NiCu3 in Cmmm
functional: r2SCAN meta-GGA
remark: the magnetic order is undecided
maximum on-site magnetic moment: 0.40 Bohr magnetons
volume magnetization μ0M: 0.09 T
magnitude of the spin polarisation of the Fermi-level density of states: 21 %
energy of the lowest non-ferromagnetic order relative to the ferromagnetic state: 0.0 meV per magnetic atom

ordered FeGa0.5Al0.5 in Pmmm, orthorhombic
functional: r2SCAN meta-GGA
maximum on-site magnetic moment: 2.57 Bohr magnetons
volume magnetization μ0M: 0.00 T
magnitude of the spin polarisation of the Fermi-level density of states: 0.00 %
energy of the lowest non-ferromagnetic order relative to the ferromagnetic state: -31 meV per magnetic atom

O4SiV2 in Fd-3m, cubic
functional: HSE06 hybrid DFT
maximum on-site magnetic moment: 2.14 Bohr magnetons
volume magnetization μ0M: 0.00 T
energy of the lowest non-ferromagnetic order relative to the ferromagnetic state: -366 meV per magnetic atom

MnO2V in R-3m, rhombohedral
functional: r2SCAN+U
maximum on-site magnetic moment: 4.21 Bohr magnetons
volume magnetization μ0M: 0.00 T
energy of the lowest non-ferromagnetic order relative to the ferromagnetic state: -169 meV per magnetic atom

CoO4ScV in Imma, orthorhombic
functional: r2SCAN+U
maximum on-site magnetic moment: 2.50 Bohr magnetons
volume magnetization μ0M: 0.15 T
energy of the lowest non-ferromagnetic order relative to the ferromagnetic state: -41 meV per magnetic atom

Cu2MoO5 in I41/a, tetragonal
functional: r2SCAN+U
maximum on-site magnetic moment: 0.60 Bohr magnetons
volume magnetization μ0M: 0.00 T
energy of the lowest non-ferromagnetic order relative to the ferromagnetic state: -18 meV per magnetic atom

MgS3V2 in R-3c, rhombohedral
functional: r2SCAN meta-GGA
maximum on-site magnetic moment: 2.30 Bohr magnetons
volume magnetization μ0M: 0.00 T
energy of the lowest non-ferromagnetic order relative to the ferromagnetic state: -207 meV per magnetic atom

O4SnTi2 in P21/c, monoclinic
functional: r2SCAN+U+rVV10
maximum on-site magnetic moment: 0.67 Bohr magnetons
volume magnetization μ0M: 0.00 T
energy of the lowest non-ferromagnetic order relative to the ferromagnetic state: -21 meV per magnetic atom

CoF4Sn in P21/c, monoclinic
functional: r2SCAN+U+rVV10
remark: the magnetic order is undecided
maximum on-site magnetic moment: 2.62 Bohr magnetons
volume magnetization μ0M: 0.00 T
energy of the lowest non-ferromagnetic order relative to the ferromagnetic state: 0.0 meV per magnetic atom

Ag2CoGe2Te5 in P21/c, monoclinic
functional: r2SCAN+rVV10
remark: the magnetic order is undecided
maximum on-site magnetic moment: 1.20 Bohr magnetons
volume magnetization μ0M: 0.05 T
magnitude of the spin polarisation of the Fermi-level density of states: 65 %
energy of the lowest non-ferromagnetic order relative to the ferromagnetic state: 0.0 meV per magnetic atom

Al2BO8V2 in P21, monoclinic
functional: HSE06 hybrid DFT
remark: the magnetic order is undecided
maximum on-site magnetic moment: 1.40 Bohr magnetons
volume magnetization μ0M: 0.30 T
energy of the lowest non-ferromagnetic order relative to the ferromagnetic state: 0.0 meV per magnetic atom

BiCu2V in Pmm2, orthorhombic
functional: r2SCAN+rVV10
maximum on-site magnetic moment: 1.84 Bohr magnetons
volume magnetization μ0M: 0.01 T
magnitude of the spin polarisation of the Fermi-level density of states: 1 %

Cd3Co2CuS13TlZn7 in Cm, monoclinic
functional: r2SCAN meta-GGA
maximum on-site magnetic moment: 2.34 Bohr magnetons
volume magnetization μ0M: 0.00 T
energy of the lowest non-ferromagnetic order relative to the ferromagnetic state: -78 meV per magnetic atom

N5U3 in P-1, triclinic
functional: r2SCAN meta-GGA
remark: the magnetic order is undecided
maximum on-site magnetic moment: 0.93 Bohr magnetons
volume magnetization μ0M: 0.31 T
energy of the lowest non-ferromagnetic order relative to the ferromagnetic state: 0.0 meV per magnetic atom

Mn2Te5V in C2, monoclinic
functional: r2SCAN+rVV10
maximum on-site magnetic moment: 4.24 Bohr magnetons
volume magnetization μ0M: 0.60 T
magnitude of the spin polarisation of the Fermi-level density of states: 100 %
energy of the lowest non-ferromagnetic order relative to the ferromagnetic state: 14 meV per magnetic atom

Cd6BeCoCr16S32 in Pmm2
functional: r2SCAN meta-GGA
maximum on-site magnetic moment: 2.79 Bohr magnetons
volume magnetization μ0M: 0.50 T
energy of the lowest non-ferromagnetic order relative to the ferromagnetic state: -11 meV per magnetic atom